DFT results

According to r2SCAN meta-GGA, Zr3RhPtAuZn3 [P-6] has an average QTAIM charge of Zr of 1.68 e, an average QTAIM charge of Rh of -1.73 e, an average QTAIM charge of Pt of -1.87 e, an average QTAIM charge of Au of -1.31 e and an average QTAIM charge of Zn of -0.04 e.
At the r²SCAN+rVV10 level, C14H12ClNO [Pc, no. 7] shows an elastic constant C11 of 43.0 GPa, an elastic constant C12 of 3.3 GPa, an elastic constant C13 of 7.0 GPa, an elastic constant C22 of 17.6 GPa, an elastic constant C23 of 9.2 GPa and an elastic constant C33 of 18.3 GPa.
At the r2SCAN meta-GGA level, Pd3PtAl3Ge [R3, no. 146] shows a modulus of the aluminum nuclear quadrupole coupling e²Qq/h of 5.48 MHz, an Al NQR frequency ν_NQR (highest line) of 1.58 MHz, a Vzz at the Ge nucleus of -5.04 ×10²¹ V/m², a Ge-site field-gradient asymmetry parameter of 0.00, a modulus of the germanium nuclear quadrupole coupling e²Qq/h of 23.9 MHz and a Ge NQR frequency ν_NQR (highest line) of 3.98 MHz.
According to r2SCAN meta-GGA, LaMg5Zn2 [Immm, no. 71] has an imaginary part of the interband dielectric function at 3 eV of 11 and an imaginary part of the interband dielectric function at 5 eV of 2.4.
According to r²SCAN+rVV10, BaPdAgSb2 [P4/nmm, no. 129] has a Pd–Sb nearest-neighbor distance of 2.71 angstrom, an Ag–Sb nearest-neighbor distance of 2.74 angstrom and a Ba–Pd nearest-neighbor distance of 3.57 angstrom.
At the r²SCAN+rVV10 level, the Mössbauer hyperfine parameters of 237Np in Tl3Ba2NpTe6 [C2/m, no. 12] shows a chemical isomer shift of neptunium with respect to NpAl2 of 3 mm/s.
At the r²SCAN+rVV10 shifted to the HSE06 gap level, C12H23BrO3 [P-1, no. 2] shows a long-wavelength refractive index of 1.60, a high-frequency dielectric constant of 2.55, a refractive index at a wavelength of 589 nm of 1.61, an optical birefringence (λ → ∞) of 0.066, an optical birefringence at 589 nm of 0.072 and a constringence of 62.
At the r2SCAN meta-GGA level, Ta5Nb4W [P4/mmm, no. 123] shows an imaginary part of the interband dielectric function at 3 eV of 18 and an imaginary part of the interband dielectric function at 5 eV of 23.